DFT results

According to r2SCAN on HSE06 geometries, the Y-Ti pair (Y_Hf–Ti_Hf) in orthorhombic hafnia [Pca2₁] (charge 0, spin 1/2, about C1 symmetry, nucleus: Hf with 7 O at 2.04 to 2.22 Å, 3.19 Å from the atom with the most spin) (remark: hardly checked against measurements for such a metal; a lower, rearranged state exists; the electron may be partly the host's own; the isotropic part lacks core polarization) has an isotropic ¹⁷⁷Hf hyperfine coupling a of -5.55 MHz and an axial ¹⁷⁷Hf hyperfine coupling b (A∥ = a + 2b) of -0.20 MHz.